| compound | space group | case | method | remark | result |
|---|---|---|---|---|---|
| AcBi3S6 | P21/m | Zr on Ac's site | hybrid DFT (HSE06) | - | transition level above valence band (+1/0) 2.04 eV; transition level below conduction band (+1/0) 0.00 eV |
| red copper oxide (Cu₂O) | Pn3̄m, cubic | Mg_Cu-Mg_Cu associate | hybrid DFT (HSE06) | the host may rearrange around Mg_Cu–Mg_Cu(0) | binding energy (positive if they attract) (Mg_Cu(0) + Mg_Cu(0) → Mg_Cu–Mg_Cu(0)) 1.86 eV |
| SrCa3Al8 | R3m | (10-11) surface, ending in Ca over 3 Al, Ca, Al and Ca | DFT (r2SCAN) | - | work function 3.27 eV |
| Ag1 Al1 Cd1 Te3 | Cm, monoclinic | point defect V_Ag, at the allowed chemical potentials that minimize its formation energy | r2SCAN+rVV10 with HSE06 band edges | - | formation energy with Fermi level in mid gap -0.07 eV |
| F6 Sn1 Zr1 | P2/c, monoclinic | point defect Fᵢ | r2SCAN+rVV10 with HSE06 band edges | - | transition level above valence band (+1/-1) 1.78 eV; transition level below conduction band (+1/-1) 3.24 eV |
| κ-Co₃AlC | Pm3̄m, cubic | (110) face, top layer half a plane of Co, then CoAlC | DFT (r2SCAN) | - | surface energy 2.51 J/m² |
| TbSb | Fm-3m | (100) surface, ending in TbSb over TbSb | r2SCAN+rVV10 | - | tensile surface stress averaged over directions 1.1 N/m |
| Ag1 In1 Te4 Zn2 | I4̄2m, tetragonal | (101) face, top layer half a plane of Ag, then Te | r2SCAN+rVV10 | - | surface energy 0.48 J/m² |
| Ge1 N2 Zr4 | Cmcm, orthorhombic | (100) face, top layer Ge1 N2 Zr4, then Ge1 N2 Zr4 | DFT (r2SCAN) | - | outer atoms move out from slab middle (Ge) 0.20 Å; outer atoms move out from slab middle (N) -0.27 Å |
| Br5 Rb1 Sn2 | I4/mcm, tetragonal | (101) face, top layer half a plane of Br, then Br and Sn | r2SCAN+rVV10 | - | tensile surface stress averaged over directions 0.1 N/m |
| La2GeI2 | R-3m | B on Ge's site, in the growth that favours it most | r2SCAN+rVV10 with HSE06 band edges | - | formation energy with Fermi level in mid gap 2.34 eV |
| Dy1 Ge2 Rh2 | I4/mmm, tetragonal | (001) face, top layer Ge, then 2 Rh | DFT (r2SCAN) | - | work function 4.57 eV |